Computed values

The reaction Si-O + H2 → Si-H + H-O of one molecule with one Si-O bond in low-density amorphous SiO2 network (one bond chosen as representative, 1.62 Å long, coordination 4 O at the attacked Si and 2 Si at the leaving O, angle at that O 129°) was studied in transition-state theory on r2SCAN+rVV10 (remark: not checked against measurements; the glass is a bond-switching model; may be several orders of magnitude too high; no tunnelling or back reaction), where its log10(k/s⁻¹) at 25 °C, with the molecule already next to the bond equals -34.7 and its log10 of the rate in s⁻¹, normalized per bond, at the equilibrium gas loading for 1 bar and 25 °C equals -37.5.

Within HSE06, the complex formed by a Cd substitutional on Ga and a missing Ga atom in wurtzite gallium mononitride [P63mc] (total magnetic moment 1 μB for q = +1 and 0 μB for q = 0) (remark: the same atoms are lower as another defect) is found to have a generalized coordinate change ΔQ, charge states +1/0 of 1.91 amu^½ Å and a largest single-atom relaxation between charge states +1 and 0 of 0.14 angstrom.

Within LAK on r2SCAN geometries, an O atom (bonded to 1 In and 2 Ga; 3.25 Å from the defect) at an O vacancy with one H 3.9 Å away (charge -1; as H on metal; the missing O was bonded to 2 In and 1 Ga; the metals nearest to the vacant site are In at 1.6 Å, In at 2.0 Å, In at 2.9 Å, In at 3.5 Å and Ga at 3.5 Å) in InGaZnO4 in a low-density amorphous state at 5.24 g/cm³ (remark: such values missed their lab check; a learned potential made the glass; metals trap two of the electrons, and in HSE06 such forms are almost never as stable as charge +1) is found to have a nuclear quadrupole coupling constant C_Q of ¹⁷O of 4.94 MHz.

An O atom (neighbours In at 2.12 Å (which has 5 O), In at 2.14 Å (6 O), In at 2.22 Å (5 O), In at 2.28 Å (6 O)) in a-In2O3 (non-defective cell, melt-quench realization 7) was studied in r2SCAN (remark: not checked against measurements; a learned potential made the glass), where its O 1s binding energy shift in the initial-state approximation, relative to the O mean in the pristine film equals 0.55 eV.

Within HSE06, titanium-doped tetragonal-phase Hf0.25Zr0.75O2 (P42/nmc), doping level 3.12% of cation sites (fully relaxed Zr24Hf7TiO64 supercell, one special quasi-random structure) (remark: the same calculation in r2SCAN+rVV10 missed its lab check) is found to have a direction-averaged clamped-strain static permittivity of 55.1, a smallest eigenvalue of the static ε_r tensor at zero strain change of 18.5, an intermediate principal low-frequency dielectric constant at constant strain, ionic plus electronic of 71.9 and a largest principal static relative permittivity ε^S of 75.0.

Within r2SCAN, an O atom (bonded to 3 Ga; 3.50 Å from the defect) at interstitial H (charge -1; as a hydroxyl; nearest metals Ga at 2.5 Å, Ga at 2.6 Å, Ga at 3.1 Å, Ga at 3.1 Å and Ga at 3.2 Å) in a-Ga2O3 (remark: such values missed their lab check; a learned potential made the glass; metals trap two of the electrons; includes a lasting rearrangement of the glass) is found to have a nuclear quadrupole coupling constant C_Q of ¹⁷O of 5.34 MHz and an asymmetry parameter of the nuclear quadrupole interaction of 0.35.

Within r2SCAN ΔSCF on r2SCAN+rVV10 geometries, a Co atom (in C5H5Co; bonded to 5 C, and to 2 O of the surface) of the adsorbed product of the step O-H* + CoCp2 → O-Co(C5H5)* + CpH on monoclinic HfO2(-111) hydroxylated to 2.3 bridged and 2.3 terminal OH groups/nm² (adsorption density 0.76 nm⁻²) (remark: not checked against measurements; the product may have lower forms; about the mean of a spin-split line; less sure for a transition metal in a compound) is found to have an initial-state part of the Co 2p3/2 shift (relative to Co bonded to 7 C in gaseous CoCp(CO)2) of -0.67 eV.

Within optB88-vdW//rev-vdW-DF2, HBr* dissociation to Br* + H* on Br-precovered (7.2 nm⁻²) Al-terminated Al3Ta(110) (1.4 nm² surface supercell) (remark: the same calculation in rev-vdW-DF2 missed its lab check on clean surfaces' barriers; the layer has a lower arrangement that the search missed; the surface itself rearranges; may include a further rebuilding of the surface; the saddle is mainly another motion than the bond's breaking) is found to have a ΔE_TS relative to the clean surface (gas-phase reference for both) of 0.29 eV.

Within rev-vdW-DF2, Co(CH3CH(CH3)NC(CH2)NCH(CH3)CH3)(iPr-amd) adsorbed on Co/Si-terminated CoSi2(110) (iPr-amd: N,N'-diisopropylacetamidinate) is found to have an adsorbate net charge from Bader charge analysis of -0.91 e, a Δφ on adsorption at 1.62 nm² per adsorbate of -1.21 eV and a wavenumber of the stiffest harmonic adsorbate mode of 3062 cm⁻¹.

gaseous Zn(NEtMe)2 (name: bis(ethylmethylamido)zinc) was studied in G0W0@ωB97X-D3(BJ)//ωB97X-D3(BJ) (remark: not checked against measurements), where its E_B of occupied level 2 (numbered from the HOMO, degenerate levels grouped) equals 10.9 eV, its E_B of occupied level 3 (numbered from the HOMO, degenerate levels grouped) equals 11.5 eV, its E_B of occupied level 4 (numbered from the HOMO, degenerate levels grouped) equals 12.4 eV, its E_B of occupied level 5 (numbered from the HOMO, degenerate levels grouped) equals 12.5 eV, its E_B of occupied level 6 (numbered from the HOMO, degenerate levels grouped) equals 13.2 eV and its E_B of occupied level 7 (numbered from the HOMO, degenerate levels grouped) equals 13.3 eV.

A Ga atom (bonded to 4 O; 3.92 Å from the defect) at interstitial H (charge +1; as a hydroxyl; nearest metals Zn at 2.3 Å, Zn at 2.4 Å, Zn at 2.5 Å, Zn at 2.6 Å and In at 2.8 Å) in amorphous 1:3:6 indium-gallium-zinc oxide was studied in r2SCAN (remark: such values missed their lab check; a learned potential made the glass; includes a lasting rearrangement of the glass; the sign means little, as η is near 1), where its ⁷¹Ga NMR quadrupolar coupling parameter C_Q equals 14.9 MHz and its asymmetry parameter of the nuclear quadrupole interaction equals 0.97.

Au on Si's site in zinc-blende SiGe [F-43m] (an ordered alloy, charge +1, spin 1, about C1 symmetry, nucleus: Si with 4 Ge at 2.39 to 2.40 Å, 3.96 Å from the atom with the most spin) was studied in DD-PBE0 on HSE06 geometries (remark: the ground state is unsure), where its Voronoi atomic spin population ρ equals 0.040 electrons.

Mg_Ta in a-TaB2 (arithmetic mean over sites) was studied in PBEsol on r2SCAN geometries (remark: not checked against measurements; a learned potential made the glass; sites were chosen for an easy hop of the host's atom), where its solute–vacancy binding energy for an adjacent Ta vacancy (positive = attraction) equals 0.07 eV, its vacancy-mediated migration barrier into an adjacent Ta vacancy equals 0.79 eV and its relative activation energy for vacancy hopping vs Ta (barrier difference less binding) equals -1.58 eV.

Pt(CH2CHCH2)2 adsorbed on Si-terminated PtSi(011) (axes b < a < c) precovered with 3.8 N(CH3)2 per nm² (1.58 nm² surface supercell) was studied in rev-vdW-DF2 (remark: this method missed its lab check on clean surfaces; it binds differently on the clean surface), where its ΔE_ads relative to the clean surface (positive = weaker adsorption) equals 2.05 eV.

Sc–N bond cleavage in ScF2(H2O)-NHSc(OH)2(H2O) (a cluster model of ScN) by HF2⁻ in aqueous solution (3 additional explicit waters, etchant concentration 1 mol/L, via initial coordination of the entering group to the metal) was studied in ωB97M-V/C-PCM//B3LYP-D4 (remark: this method missed its lab check; the change with temperature is unreliable; the metal has fewer neighbors than in many solids, so may react far more easily than its film; the metal may hold too few waters; ωB97M-V's barriers on metals are below measured ones; forms with a further bridge, which can be much lower, were left out), where its decadic logarithm of the Eyring–Polanyi rate per bond in s⁻¹ at 80 °C with etchant at 1 mol dm⁻³ equals 5.3.

Within HSE06, a Ga dangling bond (backed by three N) with Ge in place of the Ga near the interface of Si3N4 on the polar faces of Al0.25Ga0.75N (0.6 Å into the Al0.25Ga0.75N from interface 1, the metal face, (0001), of Al0.25Ga0.75N against Si3N4) (remark: one site in one model; this method missed its lab check) is found to have an isotropic 29Si hyperfine splitting constant of the atom bearing the most spin density, in the -1 charge state of -1380.6 MHz.

An In atom (bonded to 6 O; 3.25 Å from the defect) at an O vacancy (charge +2; the missing O was bonded to 2 In and 2 Zn; nearest metals Zn at 2.2 Å, Zn at 2.7 Å, In at 2.8 Å, In at 3.0 Å and Zn at 3.1 Å) in amorphous In-Zn oxide (In:Zn = 1:2) was studied in r2SCAN (remark: such values missed their lab check, which had only other elements; a learned potential made the glass), where its QCC C_Q for In-115 equals 282 MHz and its asymmetry parameter of the nuclear quadrupole interaction equals 0.51.

Within RPBE ΔSCF on r2SCAN+rVV10 geometries, a C atom (in CO; bonded to O, and to 3 Co of the surface; one of 2 alike) of the adsorbed product of the step W(CO)5* → W(CO)4* + CO* (earlier: W(CO)6 dissociates at its bond to CO) on pristine Co(0001) (adsorption density 1.19 nm⁻²) (remark: its lab check passed, but had no case like this; the product may have lower forms) is found to have an E_B(C 1s) (E_F = 0, calibrated to one experimental line) of 285.22 eV.

C on Ge's site next to C on Ge's site in diamond-cubic Ge [Fd-3m] (net spin 1 μB at charge -1 and 0 μB at charge -2) was studied in HISS (remark: the spin is unsure; the pair isn't bound at some charges; such values missed their lab check), where its vertical photoionization energy for electron emission from charge state -2 equals 0.34 eV and its E_em for hole capture at q = -2 (vertical, if radiative) equals 0.72 eV.

the fourth intermediate in the aqueous cleavage of the Si-O bond of Si(OH)3-OSi(CH3)3 (a cluster model of a silylated oxide or low-k film) by H3PO4 (3 further explicit waters, etchant at 1 mol/L, associative path; at this point: adduct) was studied in ωB97M-V/SMD//B3LYP-D4, where its Wiberg bond index of the Si–O bond to the leaving group equals 0.36, its charge of the central Si in Knizia's intrinsic atomic orbital scheme equals 1.89 e and its IAO charge on the leaving O equals -0.82 e.

An O atom (bonded to 3 In and 1 Zn; 3.60 Å from the defect) at interstitial H (charge -1; as a hydroxyl; nearest metals Zn at 2.2 Å, In at 2.4 Å, In at 2.5 Å, In at 2.7 Å and In at 3.1 Å) in amorphous In-Zn-O with In:Zn = 5:1 was studied in HSE06 on r2SCAN geometries (remark: such values missed their lab check; a learned potential made the glass; the structure isn't a minimum in HSE06; it may ionize in a larger cell; metals trap two of the electrons, and in HSE06 such forms are almost never as stable as charge +1; includes a lasting rearrangement of the glass), where its nuclear quadrupole coupling constant C_Q of ¹⁷O equals 2.86 MHz.

Within LAK on r2SCAN geometries, a Ga atom (bonded to 4 O; 3.24 Å from the defect) at interstitial H (charge +1; as a hydroxyl; nearest metals Ga at 2.4 Å, Ga at 2.5 Å, Ga at 3.2 Å, Ga at 3.2 Å and In at 3.5 Å) in amorphous 2:3:1 indium-gallium-zinc oxide (remark: such values missed their lab check; a learned potential made the glass; includes a lasting rearrangement of the glass) is found to have a ⁷¹Ga NMR quadrupolar coupling parameter C_Q of 22.3 MHz.

interstitial carbon at the coincidence-lattice interface between Si-terminated CoSi2(111) and Si-terminated 3C-SiC(111) (1.10 nm² of interface per solute atom, surface cell ratio 9:13, relative rotation 13.9°, residual SiC strain 1.5% / 1.5%) was studied in PBEsol (remark: the same calculation in r2SCAN missed its lab check; an idealized interface, with no sites tried inside the SiC; it's nearly two separate defects in one place; on the faces it's nearly two separate defects), where its Rice-Wang strengthening energy per solute atom (positive = strengthening, negative = embrittling), solute remaining on the CoSi2 surface equals 0.52 eV.

Within HSE06, near-interface C_O plus H in an a-HfO2/a-InGaZnO4 stack (a-InGaZnO4 side of interface 2, d = 3.7 Å) (remark: one site in one model; includes a wider rearrangement of the stack; an unsure charge correction; the passivant doesn't stay bonded at the defect; its depth differs with its charge; not checked against measurements) is found to have an E_b(H) at constant q = +5 (vs. free H atom, E_b > 0 means bound) of 4.20 eV, an energy released on binding a free H atom, with the Fermi level at the valence-band maximum of amorphous InGaZnO4 of 4.98 eV, a H binding energy with E_F at midgap of a-InGaZnO4 (free-atom reference, positive = bound) of 3.67 eV and a detachment energy of hydrogen as a free atom when the Fermi level lies at the conduction band edge of amorphous InGaZnO4 of 2.58 eV.